Computed values

| Compound | Symmetry | Case | Theory | Calculated bandgap [eV] | expt. |
|---|---|---|---|---|---|
| Cs$_2$SnF$_6$ (cesium hexafluorostannate(IV)) | P-3m1 | - | HSE06 | 8.1 | - |
| HfRu$_3$Ga$_2$ | P-3m1 | - | r²SCAN | 0.0 | - |
| Mg4GeN4 | P-1 | - | HSE06 | 2.7 | - |
| ZnBeO$_2$ | Pna2$_1$ | - | HSE06 | 4.8 | - |
| V$_3$Mn$_2$Ru | P4/mmm | NSP calculation | r²SCAN | 0.0 | - |
| PtS | R-3m | - | r2SCAN+rVV10 | 0.0 | PtS (tetragonal, B17, P42/mmc): band gap = 0.64 eV (polycrystal, thermal gap, p-type) |
| Bi$_4$Ge$_3$O$_{12}$ (bismuth orthogermanate) | I-43d | - | an optimally tuned hybrid with spin-orbit coupling | 5.1 | band gap = 4.1 eV (eulytite, 298 K, approximate) |
| Ca$_6$Pd$_5$ | Immm | - | r²SCAN | 0.0 | - |